YScCu₂Ga₂ (P-3m1)
functional: HSE06
average DOS within approximately ±0.2 eV of the Fermi level: 0.315 states/eV per atom

Mg3PtZn3Ge2 (P-62m)
functional: HSE06
average DOS within approximately ±0.2 eV of the Fermi level: 0.234 states/eV per atom
Voigt–Reuss–Hill shear modulus: 27.66 GPa
VRH Young's modulus: 74.09 GPa
elastic stiffness c11: 116.6 GPa
elastic stiffness c12: 46.02 GPa
elastic stiffness c13: 61.78 GPa

NiAl₄ (I4/mmm)
functional: LDA
average DOS within approximately ±0.2 eV of the Fermi level: 0.326 states/eV per atom

Sr₂BiO₂ (I4/mmm)
functional: PBEsol
average DOS within approximately ±0.2 eV of the Fermi level: 0.553 states/eV per atom